BaPdPtIn<sub>2</sub> in P4/nmm, No. 129 by r2SCAN meta-GGA => energy of formation -0.76 eV/atom
RuIr<sub>6</sub>Ga in P4/mmm, No. 123 by r2SCAN meta-GGA => energy of formation -0.11 eV/atom
Ba<sub>2</sub>NiAs<sub>2</sub> in C2/m, No. 12 by r²SCAN+rVV10 => energy of formation -1.00 eV/atom
Cu<sub>8</sub>Zn<sub>3</sub> in C2/m, No. 12 by r2SCAN meta-GGA => energy of formation -0.07 eV/atom